DFT results

- tetragonal LaHfRh₂ [P4/mmm, #123], neutral La on the Hf site (La_{Hf}), 32-site supercell, all Δμ = 0 relative to the elemental phases: r2SCAN+D3(BJ)-ATM formation energy E_f 1.25 eV
- A15 Mo₃Si, Sn atom occupying a Si lattice site (Sn_{Si}), 1/8 substitution: LDA D(E) averaged from about 0.4 eV below to about 0.4 eV above E_F 0.503 states/eV per atom
- tetragonal U₂SbN₂ [I4/mmm, #139], (101) slab, slab thickness = 7.3 Å: PBEsol calculated band gap 0.00 eV
- hexagonal Ti₂Si [P6₃/mmc, #194], (101̄0) slab, slab thickness = 15.2 Å: PBEsol E_vac − E_F 4.15 eV
- CsVAs2S7 [C2]: HSE06 E_f -0.60 eV/atom
- orthorhombic NbNi₂ [Cmcm, #63], (110) slab, slab thickness = 7.7 Å: r2SCAN E_vac − E_F 3.64 eV
- trigonal TiPt₄S₁₀ [P3̄m1, #164], neutral S vacancy defect (Vac_{S}) (site 4 of 5), 45-site supercell, all Δμ = 0 relative to the elemental phases: HSE06+D3(BJ) (remark: doubtful: it includes the strain energy of another functional's geometry) formation energy E_f 2.59 eV
- orthorhombic CaFeO₃ [Pnma, #62], (100) slab, slab thickness = 10.5 Å: SevenNet-l3i5 (machine-learned potential) γ_surf 0.75 J/m^2
- monoclinic BSF [P2₁/m, #11], Br atom occupying a S lattice site (Br_{S}), 1/16 substitution: rVV10 (remark: doubtful: the k-mesh, or the interpolation on it, may be too coarse) calculated largest energy gap near the Fermi level 2.788 eV
- tetragonal IrCu₂Al₃ [P4/mmm, #123], neutral Cu vacancy defect (Vac_{Cu}), calculated in a cell of 24 atoms: PBEsol D(E) averaged from about 0.4 eV below to about 0.4 eV above E_F 0.321 states/eV per atom
- CaLaPdAu, (110)-oriented slab, ~10 Å thick, outermost Au replaced by Ag: SOGGA D(E) averaged from about 0.2 eV below to about 0.2 eV above E_F 0.817 states/eV per atom
- trigonal InBi₄Te₇ [P3̄m1, #164]: HSE06+D3(BJ) elastic constant C33 62.11 GPa, elastic constant C44 38.44 GPa, ν (Hill average) 0.299
- orthorhombic AgAlTeSe [I2₁2₁2₁, #24]: LDA E_f -0.38 eV/atom
- tetragonal BaZn₂InSn [P4/nmm, #129], (100) slab, slab thickness = 7.0 Å: r2SCAN γ_surf 0.76 J/m^2
- monoclinic CaZnTeO₅ [C2/c, #15]: HISS+SOC electron band mass 0.40 m0
- tetragonal CaCo₂B₂N [I4/mmm, #139], (100) slab, slab thickness = 6.9 Å: PBEsol E_vac − E_F 4.00 eV
- cubic ZrAuNi₄ [F4̄3m, #216]: EAM (force field) bulk modulus B_0 167 GPa
- monoclinic Sr₂SnS₃ [C2/c, #15]: PBEsol atomic volume 26.1 Å^3/atom
- Sc4Ni2ZnGa [R-3m], (10-10) surface, 3.9 Å film: r2SCAN nearest-neighbor distance averaged over all atoms 2.566 Å, geometric slab thickness excluding atomic radii 2.972 Å, smallest interatomic separation 2.363 Å
- BaCa4Te3Se2 [Cm]: PET-OMAD-S (machine-learned potential) G_VRH 24.99 GPa, E_Hill 61.89 GPa, maximum phonon frequency at Γ (simulation cell) 203.7 1/cm, mixing energy relative to BaCa₄Te₅ and BaCa₄Se₅ in the C2/m structure 14.15 meV/atom, ν (Hill average) 0.238, polycrystalline P-wave velocity 4.008 km s⁻¹
- triclinic ordered Hg₀.₅Zn₀.₅C₂N₂Se₂ [P1, #1], neutral C vacancy defect (Vac_{C}), 28-site supercell, all Δμ = 0 relative to the elemental phases: PET-OMat-S (machine-learned potential) formation energy E_f 2.12 eV
- AgInBi [F-43m], (110) surface, 9.6 Å film: r2SCAN nearest-neighbor distance averaged over all atoms 2.914 Å, geometric slab thickness excluding atomic radii 7.274 Å, smallest interatomic separation 2.826 Å
- rhombohedral Ti₂InN [R3m, #160], (112̄0) slab, slab thickness = 6.1 Å: LDA D(E) averaged from about 0.2 eV below to about 0.2 eV above E_F 0.690 states/eV per atom
- Zr₅NO₂, (110)-oriented slab, thickness: approx. 10 Å, indexing: ordered cell: r2SCAN D(E) averaged from about 0.2 eV below to about 0.2 eV above E_F 0.613 states/eV per atom